{"compound": "Pt5Se9Te", "space_group": "P1", "system": "neutral Pt-on-Se antisite (site 7 of 9), 30-atom cell", "method": "rVV10", "density of states within about 0.4 eV of the Fermi level [states/eV per atom]": 0.282}
{"compound": "RhPt2Ga2 intermetallic", "space_group": "P-3m1, no. 164", "system": "neutral Ga-on-Pt antisite defect, 45 atoms per supercell", "method": "HSE06", "density of states within about 0.4 eV of the Fermi level [states/eV per atom]": 0.184}
{"compound": "CaPt2ZnSi (calcium platinum zinc silicide)", "space_group": "P4/nmm, no. 129", "system": "neutral interstitial Zn, 30 atoms per supercell", "method": "HSE12", "density of states within about 0.4 eV of the Fermi level [states/eV per atom]": 0.297}
{"compound": "Ca2Pd3Au intermetallic", "space_group": "R-3m, no. 166", "method": "PBEsol", "density of states within about 0.4 eV of the Fermi level [states/eV per atom]": 0.455}
{"compound": "MgCu2O4 (magnesium copper oxide)", "space_group": "Imma, no. 74", "system": "neutral Li interstitial, 28 atoms per supercell", "method": "PBEsol", "density of states within about 0.4 eV of the Fermi level [states/eV per atom]": 0.526, "spin polarisation near the Fermi level [%]": -18.77, "net spin moment of the cell [μB]": 3.312, "largest spin moment on one atom [μB]": 0.845}
{"compound": "IrRhCo2 intermetallic", "space_group": "I-4m2, no. 119", "system": "neutral Co vacancy (site 2 of 2), 36 atoms per supercell", "method": "PBEsol", "density of states within about 0.4 eV of the Fermi level [states/eV per atom]": 1.403, "spin polarisation near the Fermi level [%]": -11.34, "net spin moment of the cell [μB]": 17.02, "largest spin moment on one atom [μB]": 1.141}
{"compound": "L12 Ni3Fe", "space_group": "Pm-3m", "system": "Hf substituting for Fe, 1 in 8", "method": "HISS", "density of states within about 0.4 eV of the Fermi level [states/eV per atom]": 0.155, "spin polarisation near the Fermi level [%]": 8.48, "net spin moment of the cell [μB]": 36.84, "largest spin moment on one atom [μB]": 3.677}
{"compound": "CsUCuSe3 (cesium uranium copper selenide)", "space_group": "Cmcm, no. 63", "system": "neutral Se vacancy (4-fold site), 36 atoms per supercell", "method": "PBEsol", "density of states within about 0.4 eV of the Fermi level [states/eV per atom]": 1.088, "spin polarisation near the Fermi level [%]": 96.61, "net spin moment of the cell [μB]": 14, "largest spin moment on one atom [μB]": 2.207}
{"compound": "MgZrRh intermetallic", "space_group": "P4/nmm, no. 129", "system": "substitutional Ag on the Mg site, substituted fraction x = 1/18", "method": "TM", "density of states within about 0.4 eV of the Fermi level [states/eV per atom]": 0.641}
{"compound": "UNi2P2", "space_group": "I4/mmm", "system": "neutral P-on-Ni antisite, 25-atom cell", "method": "PBEsol", "density of states within about 0.4 eV of the Fermi level [states/eV per atom]": 1.234, "spin polarisation near the Fermi level [%]": 33.76, "net spin moment of the cell [μB]": 6.238, "largest spin moment on one atom [μB]": 1.148}
{"compound": "Ta3Ru intermetallic", "space_group": "Pm-3n, no. 223", "system": "substitutional Zr on the Ta site, substituted fraction x = 1/24", "method": "r2SCAN-L", "density of states within about 0.4 eV of the Fermi level [states/eV per atom]": 0.653}
{"compound": "MgZrRhGa", "space_group": "F-43m", "method": "MS0", "density of states within about 0.4 eV of the Fermi level [states/eV per atom]": 0.422}
{"compound": "Pt2GeBi", "space_group": "Pbcm, no. 57", "method": "r2SCAN", "density of states within about 0.4 eV of the Fermi level [states/eV per atom]": 0.428}
{"compound": "Nb2V2C3Si", "space_group": "P3m1, no. 156", "system": "substitutional Ti on the vanadium site (site 3 of 4), 8.33% Ti doping", "method": "PBEsol", "density of states within about 0.4 eV of the Fermi level [states/eV per atom]": 0.524}
{"compound": "Au3Sb2", "space_group": "P21/c", "system": "Cd substituting for Au (6-fold site), 1 in 18", "method": "HSE03", "density of states within about 0.4 eV of the Fermi level [states/eV per atom]": 0.297}
{"compound": "Sr2MgAu4Ge3 (strontium magnesium gold germanide)", "space_group": "P-4m2, no. 115", "system": "neutral O interstitial, 30 atoms per supercell", "method": "N12", "density of states within about 0.4 eV of the Fermi level [states/eV per atom]": 0.386}
{"compound": "ZrVRh6 intermetallic", "space_group": "P4/mmm, no. 123", "system": "substitutional Mo on the vanadium site, substituted fraction x = 1/4", "method": "r2SCAN+SOC", "density of states within about 0.4 eV of the Fermi level [states/eV per atom]": 0.689}
{"compound": "Zr2BiAs (zirconium bismuth arsenide)", "space_group": "P6_3/mmc, no. 194", "system": "substitutional Sb on the Bi site, substituted fraction x = 1/8", "method": "PBEsol", "density of states within about 0.4 eV of the Fermi level [states/eV per atom]": 0.330}
{"compound": "Fe15Co intermetallic", "space_group": "Pm-3m, no. 221", "system": "neutral Fe vacancy (site 3 of 4), 32 atoms per supercell", "method": "PBEsol", "density of states within about 0.4 eV of the Fermi level [states/eV per atom]": 0.979, "spin polarisation near the Fermi level [%]": 23.81, "net spin moment of the cell [μB]": 66.61, "largest spin moment on one atom [μB]": 2.391}
{"compound": "Hf2Ta2S5Se3", "space_group": "P3m1", "system": "neutral Se vacancy (site 1 of 3), 36-atom cell", "method": "GAM", "remark": "doubtful: the cell's symmetry or starting geometry may have kept it from a lower structure", "density of states within about 0.4 eV of the Fermi level [states/eV per atom]": 0.482}
{"compound": "magnetite (Fe3O4)", "space_group": "Fd-3m", "system": "Cl substituting for Fe (4-fold site), 1 in 12", "method": "PBEsol", "remark": "doubtful: the cell isn't fully relaxed", "density of states within about 0.4 eV of the Fermi level [states/eV per atom]": 0.794, "spin polarisation near the Fermi level [%]": -73.15, "net spin moment of the cell [μB]": 28.67, "largest spin moment on one atom [μB]": 3.623}
{"compound": "Ta4Ru5Zn intermetallic", "space_group": "P4/mmm, no. 123", "system": "neutral H interstitial, 40 atoms per supercell", "method": "PBEsol", "density of states within about 0.4 eV of the Fermi level [states/eV per atom]": 0.749}
{"compound": "Ir2HgO6 (iridium mercury oxide)", "space_group": "P-31m, no. 162", "method": "TASK", "density of states within about 0.4 eV of the Fermi level [states/eV per atom]": 0.574, "spin polarisation near the Fermi level [%]": -3.93, "largest spin moment on one atom [μB]": 0.655}
{"compound": "MgY4Rh5 intermetallic", "space_group": "P4/mmm, no. 123", "method": "LDA", "density of states within about 0.4 eV of the Fermi level [states/eV per atom]": 0.449}
{"compound": "Cr4AgZnSe8 (chromium silver zinc selenide)", "space_group": "F-43m, no. 216", "method": "HSE06", "density of states within about 0.4 eV of the Fermi level [states/eV per atom]": 0.234, "spin polarisation near the Fermi level [%]": 38.13, "largest spin moment on one atom [μB]": 3.139}
{"compound": "PdNb2S6", "space_group": "C2/m", "method": "rev-vdW-DF2", "density of states within about 0.4 eV of the Fermi level [states/eV per atom]": 0.167}
{"compound": "Y2IrNi intermetallic", "space_group": "Fm-3m, no. 225", "method": "r2SCAN+rVV10", "density of states within about 0.4 eV of the Fermi level [states/eV per atom]": 0.520}
{"compound": "CaPtAs (calcium platinum arsenide)", "space_group": "P-6m2, no. 187", "system": "neutral Pt-on-As antisite defect (site 2 of 2), 36 atoms per supercell", "method": "r2SCAN-L", "remark": "doubtful", "density of states within about 0.4 eV of the Fermi level [states/eV per atom]": 0.457}
{"compound": "Nb5Ta5C2N3", "space_group": "P3m1, no. 156", "method": "r2SCAN+rVV10", "density of states within about 0.4 eV of the Fermi level [states/eV per atom]": 0.390}
{"compound": "Hf2Pd9Bi", "space_group": "P4/mmm", "method": "optB86b-vdW", "density of states within about 0.4 eV of the Fermi level [states/eV per atom]": 0.328}
{"compound": "La4InCl5 (lanthanum indium chloride)", "space_group": "P-1, no. 2", "system": "neutral La vacancy (next to 4 Cl and 2 In), 30 atoms per supercell", "method": "r2SCAN", "density of states within about 0.4 eV of the Fermi level [states/eV per atom]": 0.433}
{"compound": "Zr2RuGa3 intermetallic", "space_group": "P6_3/mmc, no. 194", "method": "r2SCAN", "density of states within about 0.4 eV of the Fermi level [states/eV per atom]": 0.658}